Q: What does HSE give for trigonal Rh5Co in #164?
A: The DOS within ~0.2 eV of EF is 0.738 states/eV per atom, the electron spin polarization in an energy window around EF is -12.95 % and the maximum local spin moment is 2.330 μB.

Task: estimate the HSEsol result for the neutral point defect Te_S (next to 4 Cd) in trigonal Cd3ZnS3Te in #156 (calculated in a cell of 32 atoms).
Answer: computed maximum gap around the Fermi energy 0.626 eV and computed electronic gap between occupied and empty levels 0.626 eV

Task: estimate the r²SCAN result for Nb16CuPt in Cmmm.
Answer: average volume per atom 17.5 A^3/atom

Task: estimate the r²SCAN result for Ca substituting for Mg (site 2 of 2) in Mg2SnSiAs4 in I-4 (1 in 10).
Answer: unit-cell edge length a 6.063 angstrom, unit-cell parameter c 11.24 angstrom, mean dopant–neighbour distance over the 4 closest atoms 2.838 angstrom and change in average atomic volume 1.334 %

Q: What does HSEsol give for the neutral point defect Sb_i in trigonal CaCu6Sb4 in #143 (calculated in a cell of 33 atoms)?
A: The DOS within ~0.4 eV of EF is 0.303 states/eV per atom.

Task: estimate the HSE result for a (11-20)-oriented surface of rhombohedral Mg4SeTe3 in #160 (4.5 Å thick).
Answer: EA 2.84 eV

Task: estimate the HSE result for a (10-11)-oriented surface of hexagonal Mn3Ge in #194 (6.0 Å thick) (remark: doubtful).
Answer: work function Φ 3.89 eV

Task: estimate the r²SCAN result for the neutral point defect v_Ge in tetragonal ScZn2Ge in #123 (calculated in a cell of 32 atoms).
Answer: DOS within ~0.4 eV of EF 0.361 states/eV per atom

Q: What does PET-MAD-S 1.6 (machine-learned potential) give for NbMo5CN5 in Pm?
A: The incompressibility is 253 GPa.

Task: estimate the GGA-PBEsol result for the neutral point defect v_Ti in cubic Ti3Cu in #223 (32-atom supercell, Ti-rich conditions).
Answer: formation enthalpy 2.25 eV

Task: estimate the r²SCAN result for a (010)-oriented surface of monoclinic Si2CGe in #8 (8.3 Å thick).
Answer: EA 4.36 eV

Task: estimate the GGA-PBEsol result for NaErO2 in R-3m.
Answer: net magnetic moment μ 0.75 Bohr magnetons per atom